Task: estimate the PBEsol result for WIr2Cu (#123) (in the unit cell of WIr2Al).
Answer: average distance from each atom to its closest neighbor 2.643 angstrom and avg. NN distance at the Cu site (12 neighbors) 2.692 angstrom

Task: estimate the PBEsol result for NaSbTe2 (#166) (in the unit cell of AgSbTe2).
Answer: average distance from each atom to its closest neighbor 2.997 angstrom and avg. NN distance at the Na site (6 neighbors) 3.003 angstrom

Task: estimate the PBEsol result for A15 V3Ge (in the unit cell of V3Si).
Answer: average distance from each atom to its closest neighbor 2.394 angstrom and avg. NN distance at the Ge site (12 neighbors) 2.600 angstrom

Task: estimate the PBEsol result for In3AlAs4 (#115) (in the unit cell of In3AlP4).
Answer: average distance from each atom to its closest neighbor 2.482 angstrom and avg. NN distance at the As site (4 neighbors) 2.501 angstrom

Q: What does PBEsol give for GaAs (+1.5% shear deformation between [110] and [001])?
A: The average distance from each atom to its closest neighbor is 2.456 angstrom, the shortest Ga–neighbor distance in the first coordination shell is 2.456 angstrom and the longest Ga–neighbour distance in the first coordination sphere is 2.471 angstrom.

Q: What does PBEsol give for alpha-Li2O (under biaxial strain of +2.4% in the (111) plane, other dimensions fixed)?
A: The average distance from each atom to its closest neighbor is 1.986 angstrom, the shortest O–neighbor distance in the first coordination shell is 1.986 angstrom and the longest O–neighbour distance in the first coordination sphere is 2.028 angstrom.

Task: estimate the PBEsol result for VAlB (#63) (in the unit cell of MoAlB).
Answer: average distance from each atom to its closest neighbor 2.097 angstrom and avg. NN distance at the V site (6 neighbors) 2.298 angstrom

Q: What does PBEsol give for Ag3Rh (#187) (in the unit cell of Ru3Rh)?
A: The average distance from each atom to its closest neighbor is 2.632 angstrom and the avg. NN distance at the Ag site (12 neighbors) is 2.667 angstrom.